Simulation summary

Task: estimate the DFT (r2SCAN) result for Mg4Rh3Zn [No. 139] (remark: +1.26 eV on another face).
Answer: r2SCAN-calculated ΔΔE_ads(H − S) 1.77 eV

Task: estimate the DFT (r2SCAN) result for Cr3Si-type Mo3Si (remark: +2.39 eV on another face).
Answer: r2SCAN-calculated ΔΔE_ads(H − S) 1.77 eV